Computed values

[LDA] InGaAl2N4 (space group P3m1): minimum optical phonon frequency ω_min at the Γ point (imaginary modes negative) = 84.38 cm-1
[r2SCAN] Ag5In4Sn (space group Cm, monoclinic): electronic density of states near the Fermi level (within about 0.2 eV) = 0.319 states/eV per atom